Compound & Symmetry & System & Theory & Remark & Result \\
\hline
MgCaSrTeO6 & Cm, monoclinic & - & r2SCAN & - & highest Γ-point phonon frequency of the simulation cell 765.0 1/cm \\
K2Cs2OIBr & I4mm, tetragonal & in the Cs2Rb2OIBr lattice & GW (G₀W₀@PBEsol) & - & theoretical band gap E_g 2.77 eV \\
Sc2Zr4C3 & C2/m, monoclinic & - & HSE06 & - & minimum optical phonon frequency ω_min at the Γ point (imaginary modes negative) 154.8 1/cm \\
FeZrCa2O6 & Fm-3m, cubic & - & r2SCAN & - & magnetization M 0.40 Bohr magnetons per atom \\
Ga2CS & I-42d, tetragonal & -2.4% (100) biaxial strain & LDA & - & volume 15.3 Å³/atom \\
ZrSn3Se8 & P-3m1, trigonal & - & HSE06 & doubtful: it includes the strain energy of another functional's geometry & enthalpy of formation -0.67 eV per atom \\
Mg2SrBa2Sb4 & C2/m, monoclinic & in the Ba2SrMg2As4 lattice & r2SCAN & - & theoretical band gap E_g 0.00 eV \\
AlW2C & P6_3/mmc, hexagonal & -0.75% (10-10) biaxial strain & HSE12s & - & DOS near E_F (about ±0.2 eV) 0.444 states/eV per atom; energy relative to the unstrained structure 1.948 meV atom⁻¹; mean in-plane stress (negative in compression) -3.416 GPa \\